DFT results

formula; symmetry; system; functional; magnetic moment [μB/atom]
VNbTi₂O₈; Cmm2; external pressure of 3 GPa; PBEsol; 0.16